DFT results

CaF$_{2}$ [#225], interstitial Ca / DD-RSH-CAM / transition level above valence band (+2/+1): 11.75 eV / transition level below conduction band (+2/+1): 1.59 eV / transition level above valence band (+1/0): 12.91 eV / transition level below conduction band (+1/0): 0.43 eV
m-HfO$_{2}$, complex of the Li interstitial and a Ti-on-Hf substitution / DFT-HSE06 / transition level above valence band (+2/+1): 0.25 eV / transition level below conduction band (+2/+1): 5.44 eV / transition level above valence band (+1/0): 3.36 eV / transition level below conduction band (+1/0): 2.33 eV / transition level above valence band (0/-1): 4.89 eV / transition level below conduction band (0/-1): 0.80 eV
BeHg$_{2}$Te$_{3}$ [#36], vacant Be site / r²SCAN+rVV10 with HSE06 band edges (remark: further charges may be stable) / transition level above valence band (0/-2): 0.24 eV / transition level below conduction band (0/-2): 0.98 eV
CdZnS2 [Pmc21], In on Cd's site / DFT-HSE06 (remark: further charges may be stable) / transition level above valence band (+1/0): 2.58 eV / transition level below conduction band (+1/0): 0.03 eV
IrPS [#198], Cl-on-S substitution / r²SCAN with HSE06 band edges (remark: further charges may be stable) / transition level above valence band (+1/0): 2.17 eV / transition level below conduction band (+1/0): 0.55 eV
Zn$_{2}$Cu$_{2}$Ca$_{3}$As$_{4}$ [#164], antisite Cu on the Zn sublattice / DD-RSH-CAM / transition level above valence band (0/-1): 0.00 eV / transition level below conduction band (0/-1): 0.77 eV
ordered BeTe$_{0.6}$Se$_{0.4}$ [#119], vacant Te site, site 4f at 0 0.5 0.64 / r²SCAN with HSE06 band edges / transition level above valence band (-1/-2): 2.44 eV / transition level below conduction band (-1/-2): 0.22 eV
Ag$_{5}$YSr$_{2}$S$_{6}$ [#12], antisite Y on the Sr sublattice / DFT-HSE06 (remark: further charges may be stable) / transition level above valence band (+1/0): 2.26 eV / transition level below conduction band (+1/0): 0.03 eV